wurtzite HgTe (space group P63mc) by r²SCAN -> G_Hill 13.34 GPa, Young's modulus E in the Hill approximation 35.99 GPa, elastic tensor component C11 58.58 GPa, elastic tensor component C12 33.84 GPa, elastic tensor component C13 25.34 GPa, elastic tensor component C33 70.97 GPa; vs expt.: HgTe (F-43m): shear modulus = 14.6 GPa (290 K, Hill average from single-crystal stiffnesses), Young's modulus = 39.4 GPa (290 K, Hill average from single-crystal stiffnesses)
WMo3S8 (space group Imm2), -1.5% biaxial strain in the (010) plane by GFN1-xTB (tight binding) (remark: doubtful: it relaxed to a cell whose proportions differ from the given one's by over 8%) -> computed VBM–CBM gap 1.31 eV
W4MoCAs4 (space group P3m1) by r²SCAN -> cell parameter a 3.230 Å, c 16.52 Å, crystal density 12.71 g/cm^3, average nearest-neighbor distance 2.462 Å, min. As–1NN distance 2.528 Å, largest As–ligand distance in the first coordination shell 2.560 Å
CoCuGeSi (space group Pm) by GGA-PBE -> cell volume per atom 13.6 A^3/atom
CsAuC2N2 (space group R-3) by PBE0@PBE -> computed VBM–CBM gap 5.50 eV
YGaAlN3 (space group Imm2) by HSE06@PBE -> computed lowest direct bandgap 2.412 eV
CaPbTi2O6 (space group Pmm2), -1.5% uniaxial strain along [010] by GGA-PBEsol -> cell parameter a 3.744 Å, b 7.458 Å, c 4.556 Å, crystal density 5.729 g/cm^3, average nearest-neighbor distance 1.956 Å, min. O–1NN distance 1.754 Å
tantalum diselenide (TaSe2), nanosheet by r²SCAN -> electronic density of states near the Fermi level (within about 0.2 eV) 0.576 states/eV per atom
VNbO4 (space group Cmmm), spins ferromagnetic by GGA-PBEsol -> cell volume per atom 10.8 A^3/atom
InAlAs2 (space group P3m1), +2.4% uniaxial strain along [0001] by optB88-vdW (remark: doubtful: it includes the strain energy of another functional's geometry) -> energy difference ΔE with respect to the unstrained lattice -3.010 meV atom⁻¹
hcp zirconium by GGA-PBEsol -> electronic density of states near the Fermi level (within about 0.2 eV) 1.028 states/eV per atom, average electron speed at the Fermi level 2.881 10⁵ m/s, directionally averaged bare plasma frequency 4.126 eV, ωp (basal plane) 3.961 eV, c-axis Drude plasma frequency 4.438 eV, mean ρ0 × λ over crystal directions 12.59 10⁻¹⁶ Ω m²
marcasite iron(II) disulfide (space group Pnnm), +2% biaxial strain in the (001) plane by GW (G0W0 from PBEsol) (remark: doubtful: the step to a band edge, which was taken from another method's bands, may not hold here) -> computed VBM–CBM gap 0.71 eV